Calculated properties

CoPtSn8 (C222) | r²SCAN (remark: doubtful) | E_mix (ref. PtSn4 and CoSn4, both Ccce): 6.462 meV/atom